First-principles data

| Crystal | Space group | Theory | Energy relative to the R3m ordering with 33% unlike pairs [meV per atom] |
|---|---|---|---|
| BiKSSe | P2/m, No. 10 | PBEsol | 8.359 |